Sr₂SiS₄ in P2₁/m, #11 by DFT-r2SCAN => bulk elastic modulus 38 GPa
PbMgF₆ in R-3, #148 by DFT-HSE06 => calculated minimum vertical gap between the valence and conduction bands 5.49 eV
Zr₂Pd in Fd-3m, #227, (210) surface by r2SCAN+rVV10 => specific surface energy 2.0 J/m²
TlCrO₃ in Pnma, #62 by r2SCAN+U+rVV10, without spin-orbit coupling, at 300 K => electron DOS mass 0.37 m_0, valence-band DOS effective mass 3.18 m_0